{"formula": "Ga5N3P2", "sg": "R3m", "xc": "rev-vdW-DF2", "density of states within about 0.2 eV of the Fermi level [states/eV per atom]": 0.049}
{"formula": "Al8NP7", "sg": "P-4m2", "xc": "r2SCAN", "hole mass (harmonic mean over directions) [m_e]": 0.499}
{"formula": "GaAl3BAs5", "sg": "R3m", "xc": "PET-OMat-S (machine-learned potential)", "remark": "without LO-TO splitting", "highest zone-center phonon frequency [cm⁻¹]": 619}
{"formula": "In-Mn-Sn compound InMnSn", "sg": "P4/nmm", "xc": "r2SCAN", "volume [Å³ per atom]": 22.2}
{"formula": "Ba-Sr-Cu-Ga compound Ba2SrCu6Ga3", "sg": "C2/m", "xc": "rMS-RPBEl", "remark": "doubtful", "density of states within about 0.4 eV of the Fermi level [states/eV per atom]": 0.554}
{"formula": "CdBe5S4Te2", "sg": "P3m1", "xc": "r2SCAN", "lowest optical phonon at the zone centre (negative if imaginary) [cm⁻¹]": 39.35}
{"formula": "MnCo2Pb", "sg": "Fm-3m", "xc": "HSE06", "remark": "doubtful", "lowest optical phonon at the zone centre (negative if imaginary) [cm⁻¹]": 139.3}
{"formula": "Cs2SeI4", "sg": "I4/mmm", "case": "-2.4% biaxial strain in the (001) plane", "xc": "optB88-vdW", "energy relative to the unstrained cell [meV/atom]": 3.745, "mean in-plane stress, positive in tension [GPa]": -0.514}
{"formula": "Zr-Pd-Li compound Zr4PdLi", "sg": "P4/mmm", "xc": "HSE06", "formation energy [eV per atom]": -0.23}
{"formula": "antifluorite Li2Te", "sg": "Fm-3m", "case": "-0.5% biaxial strain in the (001) plane", "xc": "PBEsol+D3(BJ)", "calculated band gap [eV]": 2.23}
{"formula": "ordered HfSn0.5Si0.5O4", "sg": "I-4m2", "xc": "PBEsol", "mean electronic relative permittivity": 4.343, "long-wavelength refractive index (mean over directions)": 2.084, "birefringence (extraordinary less ordinary index)": 0.130}
{"formula": "ordered CdS0.2Se0.2Te0.6", "sg": "R3m", "xc": "HSE06", "calculated smallest direct gap [eV]": 0.995}
{"formula": "Ba-Pt-Zn compound Ba2PtZn", "sg": "Amm2", "case": "on the lattice of Sr2PtZn", "xc": "HSE06", "calculated band gap [eV]": 0.00}
{"formula": "SrPtAl2Si", "sg": "I4mm", "xc": "rMS-RPBEl", "remark": "doubtful: it includes the strain energy of another functional's geometry", "formation energy [eV per atom]": -0.74}
{"formula": "L12 TiCo3", "sg": "Pm-3m", "case": "+2.4% biaxial strain in the (110) plane", "xc": "LAK", "remark": "doubtful", "density of states within about 0.2 eV of the Fermi level [states/eV per atom]": 0.662, "mean Fermi velocity [10⁵ m/s]": 2.944, "spin polarisation near the Fermi level [%]": -87.48, "largest spin moment on one atom [μB]": 1.476}
{"formula": "lead zirconium oxide (PbZrO3)", "sg": "P21/m", "xc": "RS-DDH", "calculated band gap [eV]": 4.13}
{"formula": "strontium sodium nitride (SrNaN)", "sg": "I4mm", "xc": "LDA", "calculated band gap [eV]": 0.34}
{"formula": "palladium telluride (PdTe2)", "sg": "Pa-3", "xc": "r2SCAN", "remark": "without LO-TO splitting", "highest zone-center phonon frequency [cm⁻¹]": 148}
{"formula": "ordered Ta0.5Nb1.5Ni", "sg": "Fmm2", "case": "on the lattice of TaW3Ni2", "xc": "r2SCAN", "remark": "without LO-TO splitting", "highest zone-center phonon frequency [cm⁻¹]": 367}
{"formula": "MnZn2CoSe4", "sg": "P-42m", "case": "-0.75% uniaxial strain along [001]", "xc": "PBEsol", "remark": "doubtful; without LO-TO splitting", "highest zone-center phonon frequency [cm⁻¹]": 283}
{"formula": "InGa3PSb3", "sg": "P3m1", "xc": "r2SCAN", "density of states within about 0.2 eV of the Fermi level [states/eV per atom]": 0.064}
{"formula": "lanthanum cobalt nickel oxide (La2CoNiO6)", "sg": "R-3", "xc": "r2SCAN", "lattice constant a [Å]": 5.478, "lattice constant c [Å]": 13.10, "density [g/cm³]": 7.193, "mean distance to the nearest neighbour [Å]": 2.013, "shortest distance from Co to its first shell of neighbours [Å]": 1.896, "longest distance from Co to its first shell of neighbours [Å]": 1.896}
{"formula": "Ta2Co3Cu", "sg": "R-3m", "xc": "r2SCAN+rVV10", "volume [Å³ per atom]": 12.5}
{"formula": "inverse perovskite Ce3InN", "xc": "PBEsol", "density of states within about 0.2 eV of the Fermi level [states/eV per atom]": 2.047, "spin polarisation near the Fermi level [%]": 39.66, "largest spin moment on one atom [μB]": 0.513}
{"formula": "BSi2Sb", "sg": "I-42d", "xc": "PBEsol", "elastic constant C33 [GPa]": 151.3, "elastic constant C44 [GPa]": 81.04, "Poisson's ratio (Hill average)": 0.229, "longitudinal speed of sound in a polycrystal [km/s]": 6.514, "transverse speed of sound in a polycrystal [km/s]": 3.864, "elastic Debye temperature [K]": 483.9}
{"formula": "1T-MnSe2", "sg": "P-3m1", "xc": "r2SCAN+rVV10", "lowest optical phonon at the zone centre (negative if imaginary) [cm⁻¹]": 139.5}
{"formula": "LiScCuAl", "sg": "F-43m", "xc": "mBEEF", "calculated band gap [eV]": 0.00}
{"formula": "Mn-Fe compound MnFe3", "sg": "Pm-3m", "xc": "MEAM (force field)", "shear modulus (Hill average) [GPa]": 46.34, "Young's modulus (Hill average) [GPa]": 127.0, "elastic constant C11 [GPa]": 193.3, "elastic constant C12 [GPa]": 149.3, "elastic constant C44 [GPa]": 75.91, "Poisson's ratio (Hill average)": 0.371}
{"formula": "BaTa2As2O11", "sg": "R-3m", "case": "-1.2% biaxial strain in the (11-20) plane", "xc": "r2SCAN+SOC", "calculated smallest direct gap [eV]": 3.247}
{"formula": "MgMnC2O6", "sg": "R-3", "case": "-1.5% biaxial strain in the (10-10) plane, other dimensions held", "xc": "PBEsol+DMFT", "largest lasting moment of a d shell in the paramagnet [μB]": 4.863, "largest instantaneous moment of a d shell [μB]": 4.877}
{"formula": "In4Sb3Se", "sg": "I-42m", "xc": "LDA", "formation energy [eV per atom]": -0.13}
{"formula": "ordered Sc0.25Ga0.5Al0.25N", "sg": "P3m1", "xc": "PBEsol", "mean electron effective mass [electron masses]": 0.24}